Q: What does MACE-MPA-0 (machine-learned potential) give for MnIn [P4/mmm, tetragonal]?
A: The cell volume per atom is 17.8 Å^3/atom.